We ran r²SCAN+rVV10 on the reaction CHO2* + H2O → HCOOH + OH* at a full inhibitor layer of HCOOH (bound by HCOOH + OH* → CHO2* + H2O; 6.7 per nm²) on amorphous HfO2 with 6.7 OH per nm² (1.19 nm² cell) (remark: an unconfirmed saddle; one patch of a glass that a learned potential made) and found that its transition-state Bader charge of the reacting H atom is 0.64 e.